Simulation summary

Q: What does r2SCAN+rVV10 give for Y6CTe3Se2 [C2/m]?
A: The reflectivity at 450 nm is 26 %, the reflectivity at 550 nm is 24 %, the reflectivity at 633 nm is 24 % and the reflectivity at 650 nm is 25 %.

Task: estimate the r2SCAN+rVV10 result for barium copper tin selenide (BaCuSn2Se4) [Cmcm].
Answer: reflectivity at 450 nm 44 %, reflectivity at 550 nm 38 %, reflectivity at 633 nm 32 % and reflectivity at 650 nm 31 %

Q: What does r2SCAN meta-GGA give for the Fe-Pt compound FePt2 [Immm]?
A: The reflectivity at 450 nm is 64 %, the reflectivity at 550 nm is 63 %, the reflectivity at 633 nm is 64 % and the reflectivity at 650 nm is 65 %.

Task: estimate the r2SCAN meta-GGA result for the Sr-Ni-Zn compound SrNiZn2 [Cmcm].
Answer: reflectivity at 450 nm 52 %, reflectivity at 550 nm 59 %, reflectivity at 633 nm 60 % and reflectivity at 650 nm 60 %